monoclinic InGaAl2S6 (Cm, No. 8) was studied in DFT (PBEsol) (remark: doubtful: it includes the strain energy of another functional's geometry), where its formation energy from the elements equals -0.83 eV/atom.
Within MACE-MPA-0 (machine-learned potential), tetragonal AgGaZr2O6 (P4/mmm, No. 123) is found to have a formation energy from the elements of -2.05 eV/atom.
Al4GaB7N12 (P3m1) was studied in DFT (PBEsol), where its formation energy from the elements equals -0.96 eV/atom.
Within DFT (PBEsol), gamma-Ca2SiO4 (Pnma) is found to have a formation energy from the elements of -3.17 eV/atom. As measured, it has a formation enthalpy of -539 kcal/mol (γ, single crystal, 298 K).
Within DFT (PBE), NiAg (Cmmm) is found to have a formation energy from the elements of 0.35 eV/atom.
Mn2CuTa2O8 (P-1) was studied in PBE+U, where its formation energy from the elements equals -2.58 eV/atom.
monoclinic SnCdO2 (Cm, No. 8) was studied in DFT-LDA, where its formation energy from the elements equals -1.13 eV/atom.
hexagonal boron nitride (BN) (P-6m2, No. 187) was studied in rVV10, where its formation energy from the elements equals 1.34 eV/atom. In the lab, BN (hexagonal, P63/mmc) shows a formation enthalpy of -252.5 kJ/mol (298 K).
trigonal HgCaOSe (P3m1, No. 156) was studied in DFT (PBEsol), where its formation energy from the elements equals -1.37 eV/atom.
CdZn3O4 (Cm) was studied in DFT (PBEsol), where its formation energy from the elements equals -1.34 eV/atom.
Within DFT (PBEsol), hexagonal TaNbN2 (P-6, No. 174) is found to have a formation energy from the elements of -1.37 eV/atom.
Within RPBE, monoclinic GaBiAl2O6 (Pm, No. 6) (remark: doubtful: it includes the strain energy of another functional's geometry) is found to have a formation energy from the elements of -1.87 eV/atom.
Within DFT (PBE), rhombohedral MgFeO3 (R-3, No. 148) is found to have a formation energy from the elements of -1.81 eV/atom.
monoclinic Cu3MnRhO5 (P2/m, No. 10) was studied in PBE+U, where its formation energy from the elements equals -1.10 eV/atom.
ScTaZnAs (Pmmn) was studied in DFT (PBEsol), where its formation energy from the elements equals -0.34 eV/atom.
rhombohedral PbSi4C5 (R3m, No. 160) was studied in r2SCAN meta-GGA (remark: doubtful: it includes the strain energy of another functional's geometry), where its formation energy from the elements equals 0.19 eV/atom.